First-principles data

Task: estimate the transition-state theory on HSE06-D3(BJ)//r2SCAN+rVV10 with a ωB97M-V cluster correction result for the etch step (*Si)2(*SiF)SiF + NH3(g) → (*Si)2(*SiF)Si(NH2) + HF(g) (NH3 replacing F) on fluorine-passivated Si(100)-2×1 surface with one fluorine atom on each dimer atom (1.18 nm² supercell) (remark: r2SCAN+rVV10 missed its lab check on barriers; the products lie above the transition state).
Answer: common logarithm of the rate in s⁻¹ per empty site for crossing the barrier from the gas at 1 Torr and 25 °C -0.2, common logarithm of the rate in s⁻¹ per empty site for crossing the barrier from the gas at 1 Torr and 250 °C 0.9, common logarithm of the rate in s⁻¹ per empty site for crossing the barrier from the gas at 1 Torr and 600 °C 1.5, common logarithm of the rate coefficient in s⁻¹ for crossing the barrier from the adsorbed state at 25 °C 1.4, common logarithm of the rate coefficient in s⁻¹ for crossing the barrier from the adsorbed state at 250 °C 5.9 and common logarithm of the rate coefficient in s⁻¹ for crossing the barrier from the adsorbed state at 600 °C 8.2